crystal & space group & system & theory & remark & result \\
\hline
Si & - & Y_Si & r2SCAN with HSE06 band edges & not converged with the cell's size; a charge may not be stable; unreliable, as a larger cell changes the relaxation energy greatly; this method missed its lab check on levels & relaxation energy for hole capture in charge state -1 0.22 eV \\
HfZrO4 & Pc & Ta on Hf's site next to interstitial H, net spin 0 μB at charge 0 and 1 μB at charge -1, in a metastable form at charge -1 & HSE06 & such values missed their lab check & Franck–Condon energy E_FC in final charge state 0, from the ground-state geometry of initial charge state -1 0.88 eV; Huang–Rhys factor in charge state 0, starting from the geometry of charge state -1 16; effective phonon energy ħΩ in charge state 0, along the 0/-1 configuration coordinate 48 meV; Franck–Condon energy E_FC in final charge state -1, from the ground-state geometry of initial charge state 0 0.83 eV; Huang–Rhys factor in charge state -1, starting from the geometry of charge state 0 15; effective phonon energy ħΩ in charge state -1, along the 0/-1 configuration coordinate 46 meV \\
rutile O2Ti & - & Va_O, net spin moment: 0 μB for charge +2, 1 μB for charge +1 & HISS & depends on the cell's size; such values missed their lab check & Franck–Condon energy E_FC in final charge state +2, from the ground-state geometry of initial charge state +1 1.11 eV; Huang–Rhys factor in charge state +2, starting from the geometry of charge state +1 20; effective phonon energy ħΩ in charge state +2, along the +2/+1 configuration coordinate 50 meV; effective phonon energy ħΩ in charge state +1, along the +2/+1 configuration coordinate 47 meV \\
AlN & - & P_N, net spin moment: 1 μB for charge +3, 0 μB for charge +2 & HISS & the same atoms are lower as another defect; such values missed their lab check & Franck–Condon energy E_FC in final charge state +3, from the ground-state geometry of initial charge state +2 0.89 eV; Huang–Rhys factor in charge state +3, starting from the geometry of charge state +2 15; effective phonon energy ħΩ in charge state +3, along the +3/+2 configuration coordinate 54 meV; Franck–Condon energy E_FC in final charge state +2, from the ground-state geometry of initial charge state +3 0.98 eV; Huang–Rhys factor in charge state +2, starting from the geometry of charge state +3 15; effective phonon energy ħΩ in charge state +2, along the +3/+2 configuration coordinate 58 meV \\
α-quartz O2Si & P3221, No. 154 & nearest-neighbor As_Si–C_O pair, net spin moment: 1 μB for charge 0, 0 μB for charge -1 & HISS & it has rearranged away from the named sites; such values missed their lab check & Franck–Condon energy E_FC in final charge state 0, from the ground-state geometry of initial charge state -1 1.27 eV; Huang–Rhys factor in charge state 0, starting from the geometry of charge state -1 30; effective phonon energy ħΩ in charge state 0, along the 0/-1 configuration coordinate 34 meV; Franck–Condon energy E_FC in final charge state -1, from the ground-state geometry of initial charge state 0 1.27 eV; Huang–Rhys factor in charge state -1, starting from the geometry of charge state 0 28; effective phonon energy ħΩ in charge state -1, along the 0/-1 configuration coordinate 37 meV \\
α-Al2O3 & - & Ta_Al, net spin moment: 3 μB for charge -1, 2 μB for charge -2 & DD-r2SCAN & from an extrapolated curve; such values missed their lab check & Franck–Condon energy E_FC in final charge state -2, from the ground-state geometry of initial charge state -1 2.62 eV \\
diamond (C) & - & nearest-neighbor B_C–Va_C pair, net spin moment: 1 μB for charge -2, 0 μB for charge -3 & HSE06 & the pair isn't bound at some charges; an unsure charge correction; such values missed their lab check & Franck–Condon energy E_FC in final charge state -2, from the ground-state geometry of initial charge state -3 0.20 eV; Huang–Rhys factor in charge state -2, starting from the geometry of charge state -3 3.3; effective phonon energy ħΩ in charge state -2, along the -2/-3 configuration coordinate 61 meV; Franck–Condon energy E_FC in final charge state -3, from the ground-state geometry of initial charge state -2 0.18 eV; Huang–Rhys factor in charge state -3, starting from the geometry of charge state -2 3.2; effective phonon energy ħΩ in charge state -3, along the -2/-3 configuration coordinate 58 meV \\
GaInO4Zn & P2/m, No. 10 & nearest-neighbor Si_Ga–Va_In pair, cation-ordered structure, In site coordinated by 6 O, average distance 2.19 Å, total magnetic moment 2 μB for q = 0 and 1 μB for q = -1 & DD-r2SCAN & one charge is never the lowest (negative U); the same atoms are lower as another defect; such values missed their lab check & Franck–Condon energy E_FC in final charge state 0, from the ground-state geometry of initial charge state -1 1.17 eV; Huang–Rhys factor in charge state 0, starting from the geometry of charge state -1 36; effective phonon energy ħΩ in charge state 0, along the 0/-1 configuration coordinate 28 meV; Franck–Condon energy E_FC in final charge state -1, from the ground-state geometry of initial charge state 0 1.29 eV; Huang–Rhys factor in charge state -1, starting from the geometry of charge state 0 35; effective phonon energy ħΩ in charge state -1, along the 0/-1 configuration coordinate 33 meV \\